Calculated properties

BEEF-vdW, on RPBE's structures run on AuAs2 in Pbcn, (100) surface, slab: large finished: BEEF-vdW-computed energy of adsorption for COOH = 0.07 eV, BEEF-vdW-computed energy of adsorption for HCOO = -0.01 eV, BEEF-vdW adsorption energy difference (COOH minus HCOO) = 0.08 eV
BEEF-vdW, on RPBE's structures run on tetragonal Co2AlP in P4/mmm, No. 123, (0 0 1)-oriented surface, slab: large finished: BEEF-vdW-computed energy of adsorption for COOH = -0.41 eV, BEEF-vdW-computed energy of adsorption for HCOO = -0.64 eV, BEEF-vdW adsorption energy difference (COOH minus HCOO) = 0.23 eV